Within HSE06+D3, rhombohedral ScGeSe3 (space group R-3, #148) is found to have a magnetic moment per atom of 0.0 μB/atom.
Within r²SCAN, Fe2P-type dimanganese phosphide (remark: the magnetic order is undecided) is found to have a magnetic moment per atom of 1.4 μB/atom.